{"formula": "TaVPd6", "sg": "No. 123", "case": "Mo_V, 1 of 4 replaced", "xc": "HSE06 hybrid DFT", "remark": "doubtful: the average over energy may be far from the value at the Fermi level itself, and can even change the other way", "spin polarisation near the Fermi level [%]": 67.65}
{"formula": "Ba2Ca2As2O", "sg": "No. 139", "case": "Te_As, 1 of 10 replaced", "xc": "HSE06 hybrid DFT", "substitution energy [eV]": -0.2}
{"formula": "Pd2In", "sg": "No. 62", "case": "Ni_Pd (site 1 of 2), 1 of 16 replaced", "xc": "SevenNet-0 (machine-learned potential)", "substitution energy [eV]": 0.7}
{"formula": "Ca2YAg", "sg": "P4mm", "case": "(110) surface, 12.9 Å film", "xc": "HSE06 hybrid DFT", "computed band gap [eV]": 0.0}
{"formula": "L12 Pt3Sn", "sg": "Pm-3m", "case": "Ag substituting for Sn, 1 in 8", "xc": "r2SCAN meta-GGA", "density of states within about 0.4 eV of the Fermi level [states/eV per atom]": 0.464}
{"formula": "Ti5Se8", "sg": "C2/m", "xc": "r2SCAN meta-GGA", "lattice constant a [Å]": 12.04, "lattice constant b [Å]": 7.226, "lattice constant c [Å]": 8.623}
{"formula": "Ta4InSe4S4", "sg": "F-43m", "case": "(001) surface, 10.4 Å film", "xc": "DFT (PBEsol)", "computed band gap [eV]": 0.0}
{"formula": "CrAl", "case": "(110)-oriented slab, around 11 angstroms thick, outermost aluminum swapped out for gallium", "xc": "DFT-LDA", "remark": "doubtful", "magnetic moment [μB/atom]": 0.2}
{"formula": "SrCaZn2Si2", "sg": "P-3m1", "case": "neutral Zn-on-Si antisite, 24-atom cell", "xc": "r2SCAN meta-GGA", "density of states within about 0.4 eV of the Fermi level [states/eV per atom]": 0.294}
{"formula": "Zr2WMo3", "sg": "R-3m", "case": "Nb substituting for W, 1 in 4", "xc": "r²SCAN+SOC", "substitution energy [eV]": 0.1}
{"formula": "GaSF", "case": "I_S in a sheet, 1 of 12 replaced", "xc": "HSE06 hybrid DFT", "computed widest gap near the Fermi level [eV]": 4.041, "largest spin moment on one atom [μB]": 0.023}
{"formula": "K2NaYCl6", "sg": "No. 148", "xc": "r2SCAN meta-GGA", "remark": "doubtful", "hole mass (harmonic mean over directions) [m_e]": 1.314}
{"formula": "BaSi2", "sg": "P4332", "case": "Cs substituting for Ba, 1 in 16", "xc": "PET-OMat-S+D3(BJ) (machine-learned potential)", "substitution energy [eV]": 1.7}
{"formula": "Zr2VCu3", "sg": "R-3m", "xc": "PBEsol+SOC", "magnetic moment [μB/atom]": 0.2}
{"formula": "Cs3Ag3As2", "sg": "No. 166", "xc": "PBEsol+D3(BJ)", "hole mass (harmonic mean over directions) [m_e]": 0.939}
{"formula": "ScBiTe3", "sg": "No. 160", "case": "atomically thin sheet, 1-layer-thick film", "xc": "HSE06+D3", "computed band gap [eV]": 1.8}
{"formula": "ordered Ge0.6Si0.4", "sg": "No. 141", "case": "(001)-oriented surface, hydrogen-terminated film, 7.0 Å thick", "xc": "optPBE-vdW", "electron affinity [eV]": 3.4}
{"formula": "Sc2Zr3Zn2", "sg": "R3m", "xc": "r²SCAN+SOC", "computed band gap [eV]": 0.0}
{"formula": "ordered InAs0.2Sb0.8", "sg": "No. 8", "xc": "SCAN", "computed gap between filled and empty levels [eV]": 0.000}
{"formula": "Sr2MnZnO2S2", "sg": "No. 8", "case": "V_Zn^0, supercell of 32 atoms", "xc": "r²SCAN+rVV10", "computed widest gap near the Fermi level [eV]": 0.666, "computed gap between filled and empty levels [eV]": 0.177}
{"formula": "SrLa2Mg3Pd6Hg3", "sg": "No. 22", "xc": "mBEEF", "remark": "doubtful: it includes the strain energy of another functional's geometry", "energy of mixing from SrMgPd2Hg and LaMgPd2Hg in the I-4m2 structure [meV/atom]": 5.689}
{"formula": "Ga3AlP3As", "sg": "Pmm2", "case": "neutral Al vacancy (next to 2 As and 2 P), 32-atom cell", "xc": "HSE06 hybrid DFT", "computed widest gap near the Fermi level [eV]": 1.315, "computed gap between filled and empty levels [eV]": 0.000}
{"formula": "NaCl-type GaN", "case": "Be_Ga, 1 of 27 replaced", "xc": "r2SCAN meta-GGA", "remark": "doubtful: the result may have an error that comes from the set-up or the analysis", "mean distance from the doped site to its 6 nearest neighbours [Å]": 2.137}
{"formula": "ScTi2N3", "sg": "No. 71", "case": "(010)-oriented surface, 8.6 Å thick", "xc": "r2SCAN meta-GGA", "surface energy [J/m2]": 1.4}
{"formula": "Cd2Hg2ZnSe5", "sg": "No. 119", "case": "S_Se (next to 2 Cd and 2 Zn), 20% S-doped", "xc": "HISS", "computed widest gap near the Fermi level [eV]": 1.169, "computed gap between filled and empty levels [eV]": 1.169}
{"formula": "Mo2GaC", "sg": "No. 160", "xc": "HSE12", "density of states within about 0.2 eV of the Fermi level [states/eV per atom]": 0.311, "mean Fermi velocity [10⁵ m/s]": 6.658}
{"formula": "Ti4NiGe3", "sg": "No. 140", "case": "(100)-oriented surface, 9.7 Å thick", "xc": "DFT (PBEsol)", "density of states within about 0.2 eV of the Fermi level [states/eV per atom]": 1.106, "largest spin moment on one atom [μB]": 0.000}
{"formula": "InGa2Sb3", "sg": "No. 156", "case": "Si_Sb (site 3 of 6), 1 of 18 replaced", "xc": "optB86b-vdW", "remark": "doubtful: it includes the strain energy of another functional's geometry", "substitution energy [eV]": 0.7}
{"formula": "KSrBi", "sg": "No. 194", "xc": "WC", "computed band gap [eV]": 0.0}
{"formula": "Ca4Al6O13", "sg": "No. 217", "case": "Se_O (3-fold site), 1 of 26 replaced", "xc": "SCAN+rVV10", "computed widest gap near the Fermi level [eV]": 3.677, "computed gap between filled and empty levels [eV]": 3.677}
{"formula": "FeCo4Ni", "sg": "No. 156", "xc": "HSE06 hybrid DFT", "remark": "doubtful: the run may have ended in a false, metastable or unconverged electronic or spin state", "magnetic moment [μB/atom]": 1.9}
{"formula": "Ni2AgCuIn8", "sg": "No. 89", "xc": "HSE06 hybrid DFT", "computed band gap [eV]": 0.0}